DFT results

## B20 MnSi (space group P2_13), (001)-oriented surface, film thickness 9.0 Å
PBE results
surface energy: 2.05 J/m2

## YP (space group Fm-3m), (001)-oriented surface, film thickness 16.8 Å
PET-OMat-S (machine-learned potential) results
surface energy: 0.72 J/m2

## ordered In0.5Ga0.5Sb (space group P3m1), (11-20)-oriented surface, film thickness 6.7 Å
PBEsol results
surface energy: 0.43 J/m2

## 9R-ZnS, (11-20)-oriented surface, film thickness 3.8 Å
PBEsol results
surface energy: 0.41 J/m2

## ordered Sr0.5Ca0.5Te (space group P4/mmm), (110)-oriented surface, film thickness 16.2 Å
PBEsol+D3(BJ) results
surface energy: 0.62 J/m2

## MnP-type FeP (space group Pnma), (100)-oriented surface, film thickness 5.1 Å
r2SCAN results
remark: not the ground state; doubtful: it includes the strain energy of another functional's geometry
surface energy: 2.31 J/m2

## monoclinic ZrO2, (010)-oriented surface, film thickness 10.5 Å
MACE-MPA-0 (machine-learned potential) results
surface energy: 2.12 J/m2
observed: ZrO2 (monoclinic, P21/c): mean surface energy = 3.4 J/m² (surface enthalpy, anhydrous surface, averaged over facets, calorimetry on nanoparticles)

## L1₁-ordered PtCu, (10-10)-oriented surface, film thickness 4.7 Å
CHGNet 0.3.0 (machine-learned potential) results
surface energy: 1.19 J/m2